DFT results

## gas-phase dissociation AgCp⁺ → Ag + Cp⁺
ωB97M-V//ωB97X-D3(BJ) results
remark: not checked against measurements
dissociation energy at 0 K: 2.80 eV

## reaction CH2BrI⁺(g, rearranged) → CH2I(g) + Br⁺(g)
ωB97M-V//ωB97X-D3(BJ) results
remark: not checked against measurements
dissociation energy at 0 K: 4.93 eV

## GeF3⁻ formation by gas-phase elimination of atomic H from GeHF3⁻
ωB97M-V//ωB97X-D3(BJ) results
remark: not checked against measurements
dissociation energy at 0 K: 0.41 eV

## the gas-phase dissociation NiOCl⁺ (rearranged) → NiO⁺ + Cl
ωB97M-V//ωB97X-D3(BJ) results
remark: not checked against measurements; unsure, as CCSD(T) disagrees; spin-contaminated; lacks the spin-orbit correction
dissociation energy at 0 K: 2.30 eV